Calculated properties

Formula  Space group  System  Functional  Remark  Result  experiment
SrPtSb  P63/mmc  -  PBEsol  -  ρ 8.513 g/cm3; mean nearest-neighbour (NN) spacing 2.877 Å; unit cell dimension a 4.497 Å; cell length c 9.009 Å; average of the 3 shortest interatomic distances from the Pt site 2.596 Å  -
zinc-blende BeO  -  -  PBEsol  -  ρ 3.019 g/cm3; mean nearest-neighbour (NN) spacing 1.647 Å; unit cell dimension a 3.803 Å; closest interatomic contact involving beryllium 1.647 Å  BeO (alpha, hexagonal, P63mc): density 3 g/cm³
Na4Ga3Ge  Pmm2  -  r2SCAN  -  ρ 2.946 g/cm3; mean nearest-neighbour (NN) spacing 2.754 Å; unit cell dimension a 4.278 Å; b-axis lattice constant 4.802 Å; average of the 7 shortest interatomic distances from the Na site 3.254 Å  -
Ca₂CrO₄  I4/mmm, #139  ferromagnetic (110) planes stacked antiferromagnetically  PBEsol  -  ρ 4.074 g/cm3; mean nearest-neighbour (NN) spacing 1.986 Å  -
Au₇Ge  Fm3̄m, #225  -  r2SCAN  -  ρ 17.06 g/cm3; mean nearest-neighbour (NN) spacing 2.923 Å; unit cell dimension a 8.267 Å; average of the 12 shortest interatomic distances from the Au site 2.923 Å  -
Zr₃Ir₂Cu  P4/mmm, #123  -  r2SCAN  -  ρ 11.31 g/cm3; mean nearest-neighbour (NN) spacing 2.842 Å; unit cell dimension a 3.321 Å; cell length c 9.608 Å; average of the 14 shortest interatomic distances from the Ir site 3.032 Å  -
Fe₃Pb  P4mm, #99  -  r2SCAN  not the ground state  ρ 10.29 g/cm3; mean nearest-neighbour (NN) spacing 2.678 Å; unit cell dimension a 3.848 Å; cell length c 4.085 Å; average of the 12 shortest interatomic distances from the Fe site 2.780 Å  -
BaAgGa₂  Cmcm, #63  -  r2SCAN  -  ρ 6.323 g/cm3; mean nearest-neighbour (NN) spacing 2.860 Å; unit cell dimension a 4.399 Å; b-axis lattice constant 12.50 Å; cell length c 7.349 Å; average of the 6 shortest interatomic distances from the Ag site 2.668 Å  -